DFT-r2SCAN run on CaPdAl6 (P4/mmm) finished: shear modulus = 42 GPa, Young's modulus = 108 GPa
DFT-r2SCAN run on AlTi36N40 (P-4, #81) finished: shear modulus = 187 GPa, Young's modulus = 459 GPa
r²SCAN+U+rVV10 run on LiCa2Mg12Ni4AlO20 (C2/m, #12) finished: shear modulus = 121 GPa, Young's modulus = 293 GPa
r²SCAN+rVV10 run on K3LiCaCl6 (R-3c, #167) finished: shear modulus = 10 GPa, Young's modulus = 26 GPa
r²SCAN+rVV10 run on HfTa3 (Fm-3m, #225) finished: shear modulus = 47 GPa, Young's modulus = 130 GPa
DFT-r2SCAN run on ZnAl3 (Pm-3m, #221) finished: shear modulus = 34 GPa, Young's modulus = 90 GPa
DFT-r2SCAN run on Ge11As9 (Pnnm, #58) finished: shear modulus = 8 GPa, Young's modulus = 18 GPa
DFT-r2SCAN run on MgBe4Ga2Si2N8 (P2/c) finished: shear modulus = 92 GPa, Young's modulus = 230 GPa